DFT results

crystal  space group  system  measured  functional  result
BiTeF  P3m1, #156  +1.6% [11-20] uniaxial strain  -  r2SCAN+D3(BJ)-ATM+SOC  strain energy 1.191 meV/atom; uniaxial stress (tension positive) 0.945 GPa
zinc silicon nitride (ZnSiN<sub>2</sub>)  I-42d, #122  at 15 gigapascals  ZnSiN2 (Pna21): refractive index = 2.179 (film, at 676.4 nm, in the basal plane, TE min guided mode, assumed to be n_x)  GGA-PBEsol  lowest optical phonon frequency at Γ (imaginary shown as negative) 181.4 cm⁻¹; direction-averaged optical dielectric constant 5.127; long-wavelength index of refraction (isotropic average) 2.264; linear birefringence (e-ray index minus o-ray index) -0.031